Compound, Symmetry, Theory, Seebeck coefficient along a at zero doping and T = 300 K [μV/K], Seebeck coefficient along a at zero doping and T = 600 K [μV/K], Seebeck coefficient along a at zero doping and T = 900 K [μV/K], "Sc (undoped, 300 K) [μV/K]", "Sc (undoped, 600 K) [μV/K]", "Sc (undoped, 900 K) [μV/K]"
rhombohedral HgInPSe, "R3m, No. 160", HSE06 + SOC, -632, -337, -219, -880, -440, -290